Simulation summary

When Se (C2/m, No. 12) is calculated with r2SCAN+D3(BJ), the minimum Se–neighbor distance d$_{min}$ is 2.612 angstrom.